Calculated properties

(20-21)-oriented CdAl5 surface (P6/mmm) by r2SCAN+rVV10 -> electron work function 4.2 eV